At the GGA-PBEsol level, In$_2$CS (No. 122) (under uniaxial strain of +4.5% in the [110] direction) shows an electron effective mass m* of 0.06 m_e.

At the GGA-PBEsol level, SrMnTeO$_6$ (No. 149) shows an electron effective mass m* of 0.90 m_e.

According to GGA-PBEsol, open-framework Si (Si24) (Cmcm) (+1.6% uniaxial strain along [001]) (remark: doubtful: the result may have an error that comes from the set-up or the analysis) has an electron effective mass m* of 0.28 m_e. Experimentally, unstrained Si (phase not stated) has an electron mass of 0.19 m_e (smallest effective mass).

At the r²SCAN level, AgBC4P4 (P-43m) shows an electron effective mass m* of 1.80 m_e.

According to rev-vdW-DF2, gamma-GaSe (R3m) (+1.5% uniaxial strain along [11-20]) has an electron effective mass m* of 0.09 m_e. In the lab, unstrained GaSe (hexagonal, P63/mmc) shows an electron mass of 0.5 m_e (in the basal plane).

At the GLLB-SC level, MgCd$_2$Zn$_3$S$_6$ (No. 156) ((11$\bar{2}$0) biaxial strain, ε = +2%) shows an electron effective mass m* of 0.20 m_e.

According to DFT-LDA, SrIn$_2$CdCl$_6$ (No. 146) (remark: doubtful: it relaxed to a cell whose proportions differ from the given one's by over 8%) has an electron effective mass m* of 0.93 m_e.

According to revTPSS, Ca$_2$AlNbO$_6$ (No. 225) has an electron effective mass m* of 0.83 m_e.